Compound; Case; Method; Remark; ¹⁷O quadrupolar coupling constant C_Q [MHz]; ∫(ρ↑ − ρ↓) dV over the atom's Voronoi cell [electrons]
α-Al2O3; Os replacing Al, charge -2, spin 1/2, about C1 symmetry, nucleus: O with 4 Al at 1.79 to 2.08 Å, 4.34 Å from the atom with the most spin; r2SCAN on HSE06 geometries; this charge is never the stable one; -2.18; 0.004